Calculated properties

crystal & symmetry & case & method & remark & result \\
\hline
reaction Rh(EtCp)(CO)2(g) + 5/14 CH3CH(CH3)OH(g) → Rh(s) + 5/7 cyclo[C(CHCH3)CHCHCHCH](g) + 5/14 CH3C(CH2)OH(g) + 2 CH2CO(g) & - & - & r2SCAN+rVV10//rev-vdW-DF2 & this method missed its lab check, putting depositions too far uphill & electronic energy of reaction 3.05 eV; Δ$_{r}$G at 200 °C, p$_{i}$ = 1 bar for every gas 1.47 eV; Δ$_{r}$G at 300 °C, p$_{i}$ = 1 bar for every gas 1.19 eV; Δ$_{r}$G at 400 °C, p$_{i}$ = 1 bar for every gas 0.90 eV \\
amorphous In-Ga mixed oxide with a molar In-to-Ga ratio of 1:5 & - & O atom (bonded to 3 Ga at 1.83 to 1.91 Å) (the higher in coupling of 2 such), defect-free, quenched sample 7 & r2SCAN & such values missed their lab check; a learned potential made the glass & ¹⁷O quadrupole coupling constant (C_Q) 5.20 MHz; asymmetry η$_{Q}$ of the quadrupole coupling tensor 0.34 \\
an extra H atom in amorphous Ru80P20 & - & in one cell, at the highest saddle of the easiest endless path, with nearby atoms Ru 1.69, Ru 1.71, Ru 1.75 Å away, without zero-point energy & RPBE on rescaled r2SCAN geometries & the same calculation in r2SCAN missed its lab check on diffusion barriers; for H in metallic glasses such barriers are mostly above the measured ones; a learned potential made the glass & activation energy for permeation per atom relative to H$_{2}$ gas 0.77 eV; E$_{a}$ for diffusion 0.57 eV \\
ZrSi$_{2}$ (zirconium disilicide) & Cmcm, orthorhombic & one He atom captured by the Zr monovacancy & PBEsol on rescaled r2SCAN geometries & not checked against measurements & log₁₀ c$_{v}$ for 50% He trapping at 100 °C (c$_{v}$ in vacancies per host atom) -31.2; log₁₀ c$_{v}$ for 50% He trapping at 400 °C (c$_{v}$ in vacancies per host atom) -17.7; log₁₀ c$_{v}$ for 50% He trapping at 800 °C (c$_{v}$ in vacancies per host atom) -11.5 \\
Y$_{2}$O$_{3}$(111) (bixbyite, Ia-3, fluorinated surface, 3.1 F/nm²) & - & reaction Y* + 3 F* + PMe3(g) → Y vacancy + YF3(PMe3)(g) at a top Y atom (originally bonded to 3 O and 3 F), 1.94 nm² cell & HSE06-D3(BJ)//r2SCAN+rVV10 & not checked against measurements & overall ΔE per removed atom 7.28 eV \\
amorphous indium gallium zinc oxide with an atomic ratio of In:Ga:Zn = 3:2:1 & - & Zn atom (bonded to 4 O and 1 H; to 4 O without the defect; 1.83 Å from the defect) at an O vacancy holding one H (charge -1; as H on metal; the missing O was bonded to 1 In, 1 Ga and 1 Zn; nearest metals Zn at 1.9 Å, Ga at 1.9 Å, In at 2.2 Å, Ga at 3.2 Å and In at 3.7 Å) & r2SCAN & such values missed their lab check; a learned potential made the glass; metals trap two of the electrons, and in HSE06 such forms are almost never as stable as charge +1 & nuclear quadrupole coupling constant C_Q of ⁶⁷Zn -13.0 MHz; asymmetry η$_{Q}$ of the quadrupole coupling tensor 0.72 \\
amorphous In2O3 & - & O atom (neighbours In at 2.12 Å (which has 5 O), In at 2.14 Å (6 O), In at 2.22 Å (5 O), In at 2.28 Å (6 O)), defect-free, quenched sample 7, 1 eV broadening, energy scale calibrated to ZnO's measured peak & r2SCAN with a full core hole & such values missed their lab check; a learned potential made the glass & O K-edge onset energy (σ = 0.25 Mb) 531.78 eV; spectral centroid E$_{c}$ of the oxygen K-edge absorption in the range 528 to 548 eV 538.17 eV; location of the 1st of 2 maxima in the O K-edge absorption cross-section 533.4 eV; O K-edge photoabsorption peak location (no. 2 of 2) 539.7 eV \\
a shorted capacitor of polar (Pca21) Hf0.5Zr0.5O2 (111) between Ru(0001) electrodes & - & 6 cation planes thick, ordered alloy, hcp Ru strained to fit the film, abrupt single-domain model, polarization counted from cubic fluorite, with Pt in place of the metal of the electrode's first plane at its top interface, polarized toward the top interface & r2SCAN+rVV10 & not checked against measurements & polarisation along the film normal at mid-thickness as a proportion of its bulk value 110 % \\
ordered Hf$_{0.5}$Zr$_{0.5}$O$_{2}$ & Pc, monoclinic & (Ti$_{Hf}$ + F$_{O}$) complex, polar orthorhombic phase, Hf and Zr in alternate (001) planes, charge -1, spin 1, on the O site with 2 Hf and 1 Zr at a mean 2.11 Å, about C1 symmetry, nucleus: O with 1 Hf at 2.10 Å, 2 Zr at 2.13 to 2.18 Å and 1 Ti at 2.20 Å, 2.2 Å from the atom with the most spin & PBEsol on HSE06 geometries & the sign means little, as η is near 1 & ¹⁷O C$_{Q}$ 0.43 MHz \\
a-Ga$_{2}$O$_{3}$ & - & O atom (bonded to 3 Ga; 3.68 Å from the defect) (the higher in coupling of 2 such) at an O vacancy holding two H (charge 0; as two H on metals; the missing O was bonded to 3 Ga; nearest metals Ga at 1.9 Å, Ga at 2.2 Å, Ga at 2.6 Å, Ga at 2.7 Å and Ga at 2.9 Å) & LAK on r2SCAN geometries & such values missed their lab check; a learned potential made the glass & ¹⁷O quadrupole coupling constant (C_Q) 6.60 MHz \\
gaseous Sc(NH2)(OEt)2 & - & name: amidodiethoxoscandium & G0W0@ωB97X-D3(BJ)//ωB97X-D3(BJ) & not checked against measurements & binding energy of occupied level 13, counted from the highest, with levels of like energy grouped 23.6 eV; binding energy of occupied level 14, counted from the highest, with levels of like energy grouped 24.9 eV; binding energy of occupied level 15, counted from the highest, with levels of like energy grouped 29.6 eV; binding energy of occupied level 16, counted from the highest, with levels of like energy grouped 38.3 eV \\
Zr$_{2}$Al$_{2}$O$_{7}$ (amorphous) & - & reaction Zr-O + HCl → Zr-Cl + H-O of one molecule with one Zr-O bond, at one 2.06 Å bond picked for a low transition state, with the attacked Zr bonded to 7 O, and the leaving O to 1 Al and 2 Zr at angles of 101° and 137° to the bond & r2SCAN on r2SCAN+rVV10 geometries & the same calculation in r2SCAN+rVV10 missed its lab check on reaction energies; a learned potential made the glass; other bonds change too; the search is unsure in glasses with a metal; the molecule falls apart with no barrier; the attacked bond doesn't fully break & energy of the product minus that of the free molecule plus the empty glass 0.23 eV \\
amorphous indium gallium zinc oxide with an atomic ratio of In:Ga:Zn = 1:3:6 & - & O atom (neighbours Ga at 1.83 Å (which has 4 O), Zn at 2.03 Å (4 O), In at 2.10 Å (6 O)), defect-free, quenched sample 7, 1 eV broadening, energy scale calibrated to ZnO's measured peak & LAK with a full core hole on r2SCAN geometries & such values missed their lab check; a learned potential made the glass & O K-edge onset energy (σ = 0.25 Mb) 532.13 eV; spectral centroid E$_{c}$ of the oxygen K-edge absorption in the range 528 to 548 eV 538.30 eV; location of the 1st of 3 maxima in the O K-edge absorption cross-section 534.5 eV; O K-edge photoabsorption peak location (no. 2 of 3) 537.7 eV; E$_{peak}$ (O K-edge absorption, peak 3 of 3) 545.5 eV \\
gaseous Mo(PF3)3 & - & name: tris(trifluorophosphine)molybdenum & binary-encounter-Bethe (BEB) theory on G0W0 levels//ωB97X-D3(BJ) & not checked against measurements & total ionisation cross section σ$_{ion}$ for 70 eV electrons 23.4 Å²; total ionisation cross section σ$_{ion}$ for 100 eV electrons 24.3 Å²; total ionisation cross section σ$_{ion}$ for 200 eV electrons 21.3 Å²; total ionisation cross section σ$_{ion}$ for 500 eV electrons 13.6 Å²; total ionisation cross section σ$_{ion}$ for 1000 eV electrons 8.58 Å² \\
V$_{2}$N (divanadium nitride) & P$\bar{3}$1m, trigonal & F$_{i}$ diffusion, in the fastest direction, within the (001) plane, under 1 bar each of HF and H2, as if the solution stayed dilute and no compound formed & r2SCAN+rVV10 + harmonic transition-state theory on rescaled r2SCAN geometries and vibrations & not checked against measurements; reaching this path from the most stable site may cost more & log₁₀[Φ/(atoms m⁻¹ s⁻¹)] at 100 °C -19.5; log₁₀[Φ/(atoms m⁻¹ s⁻¹)] at 400 °C -3.2; log₁₀[Φ/(atoms m⁻¹ s⁻¹)] at 800 °C 4.4 \\
Y at the Mo(110)/TiN(001) coincidence interface & - & one solute atom per 0.84 nm², matched at 12:10 surface cells, rotated by 26.2°, TiN strained by -1.9% and -4.1% & r2SCAN & this method missed its lab check; an idealized interface, with no sites tried inside the TiN; the fracture surfaces are metastable & free-surface minus interface segregation energy per solute atom (Rice-Wang, negative = embrittling), with the solute on the Mo fracture surface -1.69 eV; solute-induced change in work of separation, with the solute on the Mo side after fracture -0.32 J/m2 \\
interstitial Co in Si-rich a-SiN:H (13 at.% H) & - & mean over cells' lowest sites & HSE06 on r2SCAN geometries & not checked against measurements; the glass is a bond-switching model; this method may prefer other sites & (0/+1) level relative to the valence band maximum 1.46 eV; (-1/0) level relative to the valence band maximum 1.59 eV \\
two α-In$_{2}$Se$_{3}$-type In$_{2}$S$_{3}$ layers, the upper one fourfold side down and the lower one fourfold side up, sliding from AcBbA BcCaB to AcBbA CaAbC stacking & - & at +2% biaxial strain, sites lettered from the bottom, anions in capitals & r2SCAN+rVV10 & not checked against measurements; a layer's own planes slip at some shifts, so it may keep its form only by symmetry & shear domain wall energy γ$_{DW}$ from the Frenkel-Kontorova model 0.733 eV/nm; tensile DW energy (FK model) 1.332 eV/nm; tensile domain-wall width w from the Frenkel-Kontorova (FK) model 5.90 nm \\
gas-phase ligand-exchange reaction Si(CH$_{3}$)$_{4}$ + GeH$_{4}$ → SiH(CH$_{3}$)$_{3}$ + GeH$_{3}$CH$_{3}$ & - & - & transition-state theory with Eckart tunneling on r2SCAN-D4//ωB97X-D3(BJ) & not checked against measurements & log10(k$_{∞}$/cm³ molecule⁻¹ s⁻¹) at 100 °C -59.3; log10(k$_{∞}$/cm³ molecule⁻¹ s⁻¹) at 200 °C -49.5; log10(k$_{∞}$/cm³ molecule⁻¹ s⁻¹) at 300 °C -43.1; log10(k$_{∞}$/cm³ molecule⁻¹ s⁻¹) at 400 °C -38.5 \\
beta-Si3N4 & P63/m & C on N's site next to a vacancy of N, on the N site with 3 Si neighbours at a mean 1.73 Å and the N site with 3 Si neighbours at a mean 1.74 Å, net spin 0 μB at charge 0 and 1 μB at charge -1 & HISS & one vibration describes it poorly; such barriers missed their lab check, and real ones can be far lower & E$_{b}$ (Marcus), electron capture, q = 0 0.16 eV; Marcus barrier for valence-band hole capture by the -1 charge state 1.11 eV \\
interstitial hydrogen in amorphous gallium zinc oxide (Ga:Zn = 1:2) & - & 156-atom sample no. 3 & HISS + transition-state theory with r2SCAN prefactors & a learned potential made the glass; the activation energy is too high, to judge by measurements & log10 of the defect diffusion coefficient in cm²/s for charge state +1 at 100 °C -21.8; log10 of the defect diffusion coefficient in cm²/s for charge state +1 at 200 °C -17.4; log10 of the defect diffusion coefficient in cm²/s for charge state +1 at 300 °C -14.5; log10 of the defect diffusion coefficient in cm²/s for charge state +1 at 400 °C -12.5 \\
O vacancy plus 2 H near the a-HfO$_{2}$/a-SiO$_{2}$ heterointerface, model 2 & - & 0.3 Å into the amorphous HfO2 from interface 1 & r2SCAN & one site in one model; shallow levels aren't counted; the passivant doesn't stay bonded at the defect; includes a wider rearrangement of the stack; its depth differs with its charge & stable charge state at the a-HfO$_{2}$ VBM 4 e; stable charge state at the CBM of amorphous HfO$_{2}$ 0.00 e \\
transition state for the gas-phase protolysis reaction SiF$_{4}$ + CH$_{3}$CH(CH$_{3}$)OH → SiF$_{3}$OCH(CH$_{3}$)$_{2}$ + HF & - & singlet path & ωB97X-D3(BJ) & - & d(Si–F) of the breaking bond 1.94 angstrom; Si–F Mayer BO (bond being broken) 0.59; d(H–O) of the breaking bond 1.18 angstrom; H–O Mayer BO (bond being broken) 0.47; bond-forming Si···O distance 1.72 angstrom; MBO of the forming Si–O bond 0.90 \\
(0001) LaF$_{3}$ & - & ligand transfer F* + HI → I* + HF, which hands I to a top La atom (originally bonded to 9 F), 1.33 nm² cell & r2SCAN+rVV10 & this method missed its lab check on barriers; a higher saddle may lie on the way; a lower path may exist; a more strongly bound state lies off this path; other bonds change too; the saddle may be that of another motion & maximum energy climb along the path through desorption, from any state to a later one 0.56 eV \\